DFT results

crystal & system & functional & remark & result \\
\hline
clean (100) surface of TiN & MoO2Cl2 adsorbed on a full inhibitor layer of 1,2-ethanedithiol (bound by ethanedithiol → C2H5S2* + ½ H2; 3.4 per nm²), 1.78 nm² cell & r²SCAN+rVV10 & the inhibitors move aside, over an unknown barrier; the reference layer relaxed to a lower form & shortest Mo–S distance between the molecule and an inhibitor (Mo in the molecule, S in the inhibitor) 2.49 Å; shortest oxygen–titanium distance, from the molecule to the surface 1.80 Å; h(Mo) of the precursor above the uppermost heavy atom of the unperturbed layer 0.0 Å; total Bader charge of the adsorbed molecule -0.85 e \\
amorphous HfO2 with 6.7 × 10¹⁴ F atoms/cm² & MoO2Cl2 adsorbed on a full inhibitor layer of butanethiol (bound by BuSH + F* → C4H9S* + HF; 4.2 per nm²), 1.19 nm² cell & r²SCAN+rVV10 & one patch of a glass that a learned potential made; the slab has a lower form & shortest Mo–S distance between the molecule and an inhibitor (Mo in the molecule, S in the inhibitor) 2.53 Å; shortest chlorine–hafnium distance, from the molecule to the surface 2.77 Å; h(Mo) of the precursor above the uppermost heavy atom of the unperturbed layer -2.1 Å; total Bader charge of the adsorbed molecule -0.32 e \\